| Formula | Case | Method | Remark | Result |
|---|---|---|---|---|
| bare (0001) face of ruthenium | dicarbonyl(cyclopentadienyl)cobalt adsorbed on a full inhibitor layer of acetylacetone (enol) (bound by Hacac → C5H7O2* + ½ H2; 2.5 per nm²), less one molecule per cell,, at a gas pressure of 10 Pa, in a 1.57 nm² simulation cell | transition-state theory on optB88-vdW//r²SCAN+rVV10 | not checked against measurements; with estimated vibrations | log10 of the equilibrium fractional coverage by the intact molecule, ignoring reactions (250 °C) -5.4 |
| OH-terminated amorphous SiO₂ (4.1 OH nm⁻²) | tricarbonyl(2,3-dimethylbutadiene)ruthenium adsorbed on a full inhibitor layer of acetic acid (bound by AcOH + OH* → C2H3O2* + H2O; 3.4 per nm²), less one molecule per cell,, at a gas pressure of 10 Pa, in a 1.45 nm² simulation cell | transition-state theory on optB88-vdW//r²SCAN+rVV10 | not checked against measurements; one patch of a glass that a learned potential made; the slab has a lower form; with estimated vibrations | log10 of the equilibrium fractional coverage by the intact molecule, ignoring reactions (250 °C) -6.0 |
| bare (110) face of tungsten | methoxo(methyl)bis(methylcyclopentadienyl)hafnium adsorbed on a full inhibitor layer of 3-hexyne (bound by hexyne → C6H9* + ½ H2; 3.4 per nm²), less one molecule per cell,, at a gas pressure of 10 Pa, in a 1.48 nm² simulation cell | transition-state theory on rev-vdW-DF2//r²SCAN+rVV10 | not checked against measurements; with estimated vibrations | log10 of the equilibrium fractional coverage by the intact molecule, ignoring reactions (250 °C) -7.8 |
| amorphous Ta2O5 with 4.7 OH per nm² | aniline adsorbed, 1.27 nm² cell, gas at 10 Pa | transition-state theory on rev-vdW-DF2//r²SCAN+rVV10 | not checked against measurements; one patch of a glass that a learned potential made; the slab has a lower form | log10 of the equilibrium fractional coverage by the intact molecule, ignoring reactions (250 °C) -1.9 |
| bare (110) face of molybdenum | MoOCl4 adsorbed on a full inhibitor layer of acetic acid (bound by AcOH → C2H3O* + O* + ½ H2; 3.9 per nm²), less one molecule per cell,, at a gas pressure of 10 Pa, in a 1.54 nm² simulation cell | transition-state theory on rev-vdW-DF2//r²SCAN+rVV10 | not checked against measurements; with estimated vibrations | log10 of the equilibrium fractional coverage by the intact molecule, ignoring reactions (400 °C) 0.0 |
| bare Cu(111) | trichloro(cyclopentadienyl)hafnium adsorbed on a full inhibitor layer of acetylacetone (enol) (bound by Hacac → C5H7O2* + ½ H2; 2.7 per nm²), less one molecule per cell,, 1.48 nm² cell, gas at 10 Pa | transition-state theory on r²SCAN+rVV10 | not checked against measurements; the inhibitors move aside, over an unknown barrier; with estimated vibrations | log10 of the equilibrium fractional coverage by the intact molecule, ignoring reactions (250 °C) -3.9 |
| OH-terminated amorphous HfO₂ (6.7 OH nm⁻²) | benzenethiol adsorbed, at a gas pressure of 10 Pa, in a 1.19 nm² simulation cell | transition-state theory on optB88-vdW//r²SCAN+rVV10 | not checked against measurements; one patch of a glass that a learned potential made | log10 of the equilibrium fractional coverage by the intact molecule, ignoring reactions (250 °C) -3.6 |
| amorphous Si3N4 with 4.3 NH2 and 4.3 NH per nm² | butyltrihydroxysilane adsorbed, 1.16 nm² cell, gas at 10 Pa | transition-state theory on HSE06-D3(BJ)//r²SCAN+rVV10 | not checked against measurements; one patch of a glass that a learned potential made; the slab has a lower form | log10 of the equilibrium fractional coverage by the intact molecule, ignoring reactions (250 °C) -2.0 |
| OH-terminated amorphous Al₂O₃ (7.2 OH nm⁻²) | bis(cyclopentadienyl)dihydridomolybdenum adsorbed on a full inhibitor layer of bis(dimethylamino)dimethylsilane (bound by SiMe2(NMe2)2 + H* → SiC4H12N* + C2H7N; 1.8 per nm²), less one molecule per cell,, at a gas pressure of 10 Pa, in a 1.11 nm² simulation cell | transition-state theory on rev-vdW-DF2//r²SCAN+rVV10 | not checked against measurements; one patch of a glass that a learned potential made; the slab has a lower form; with estimated vibrations | log10 of the equilibrium fractional coverage by the intact molecule, ignoring reactions (250 °C) -4.1 |
| bare (111) face of platinum | tricarbonyl(trimethylenemethane)ruthenium adsorbed on a full inhibitor layer of bis(dimethylamino)dimethylsilane (bound by SiMe2(NMe2)2 → SiC6H17N2* + ½ H2; 1.2 per nm²), less one molecule per cell,, at a gas pressure of 10 Pa, in a 1.67 nm² simulation cell | transition-state theory on r²SCAN+rVV10 | not checked against measurements; with estimated vibrations | log10 of the equilibrium fractional coverage by the intact molecule, ignoring reactions (250 °C) 0.0 |
| NH/TiN(111) (1 ML, adsorbed at the next-layer N sites) | Mo(CO)6 adsorbed, at a gas pressure of 10 Pa, in a 0.93 nm² simulation cell | transition-state theory on optB88-vdW//r²SCAN+rVV10 | not checked against measurements | log10 of the equilibrium fractional coverage by the intact molecule, ignoring reactions (250 °C) -8.0 |